{"formula": "Mn3Al4", "sg": "Immm, orthorhombic", "xc": "r2SCAN meta-GGA", "remark": "the magnetic order is undecided", "net moment [μB per atom]": 0.00}
{"formula": "Bi5Cu2O12", "sg": "C2/m, monoclinic", "xc": "r2SCAN meta-GGA", "net moment [μB per atom]": 0.26}
{"formula": "Ba3Hf2O7", "sg": "I4/mmm, tetragonal", "xc": "HSE06 hybrid DFT", "net moment [μB per atom]": 0.00}
{"formula": "cation-ordered wurtzite Zn3WN4", "xc": "r2SCAN meta-GGA", "net moment [μB per atom]": 0.00}
{"formula": "Cs2TlAgF6", "sg": "Fm-3m", "xc": "r2SCAN+rVV10", "net moment [μB per atom]": 0.00}
{"formula": "CdZnTeSe", "sg": "R3m, rhombohedral", "xc": "r2SCAN+rVV10", "net moment [μB per atom]": 0.00}
{"formula": "Sr3Cu2Sc2O5S2", "sg": "I4/mmm, tetragonal", "xc": "r2SCAN+rVV10", "net moment [μB per atom]": 0.00}
{"formula": "Li3AgCl4", "sg": "Pmn21", "xc": "r2SCAN meta-GGA", "net moment [μB per atom]": 0.00}
{"formula": "Y5ScN6", "sg": "C2/m, monoclinic", "xc": "r2SCAN meta-GGA", "net moment [μB per atom]": 0.00}
{"formula": "LiAsTeO6", "sg": "P312, trigonal", "xc": "r2SCAN meta-GGA", "net moment [μB per atom]": 0.00}
{"formula": "MnPd4", "sg": "I4/m, tetragonal", "xc": "r2SCAN meta-GGA", "net moment [μB per atom]": 0.00}
{"formula": "Ti3Os", "sg": "Immm", "xc": "r2SCAN meta-GGA", "net moment [μB per atom]": 0.00}